Li₂TaNbS₆ in R3 by GGA-PBEsol => average volume per atom 19.0 Å3/atom
HfTiSbP in P63mc by GGA-PBE => average volume per atom 19.4 Å3/atom
TaWGe₂Si₂ in Amm2 by GGA-PBEsol => average volume per atom 14.6 Å3/atom
NiCu in Pm3̄m by GGA-PBE => average volume per atom 11.4 Å3/atom
ilmenite-type zinc metagermanate in R3̄ by rigid-ion Morse (force field) => average volume per atom 9.7 Å3/atom
AlGa3Sb4 in P-43m by PBE+D3 => average volume per atom 29.8 Å3/atom
GaAl₂PAs₂ in Imm2 by revPBE+D3(BJ) => average volume per atom 21.5 Å3/atom
GeSSe in P3m1 by DFT-LDA => average volume per atom 20.0 Å3/atom
Zn2CdSb2P4 in P-42m by GGA-PBE => average volume per atom 25.1 Å3/atom
β-Ge3N4 in P63/m by PET-OMat-S (machine-learned potential) => average volume per atom 12.7 Å3/atom
WVO4 in P21 by GGA-PBEsol => average volume per atom 10.3 Å3/atom
MnFe₃ in Cmmm by PET-OMat-S (machine-learned potential) => average volume per atom 11.3 Å3/atom
ordered Mg₀.₂₅Cd₀.₇₅S in P2₁/m by GGA-PBEsol => average volume per atom 19.2 Å3/atom
WPtNi in Imm2 by GGA-PBE => average volume per atom 14.0 Å3/atom
GST124 (GeSb₂Te₄) in R3m by rev-vdW-DF2 => average volume per atom 31.2 Å3/atom
CdSiCTe in R3m by PET-OMat-S (machine-learned potential) => average volume per atom 22.8 Å3/atom